formula	space group	case	functional	Bader charge on Rh for defect charge state q = +2 [e]	Bader charge on Rh for defect charge state q = +1 [e]	Bader charge on Rh for defect charge state q = 0 [e]	Bader charge on Rh for defect charge state q = -1 [e]	Bader charge on Rh for defect charge state q = -3 [e]	Bader charge on Rh for defect charge state q = -5 [e]
ZrHfO₄	#2	Rh_Hf defect, ordered phase of the alloy	DFT-r2SCAN	1.96	1.83	1.68	1.40	0.63	-0.20